Calculated properties

Task: estimate the PBEsol result for ScCuSe2 in C2/m.
Answer: average volume per atom 19.9 Å3/atom

Q: What does HSE06 give for the K4ZnSb2 (11-20) surface in R-3m (t_film = 8.9 Å)?
A: The theoretical lowest direct bandgap is 0.851 eV.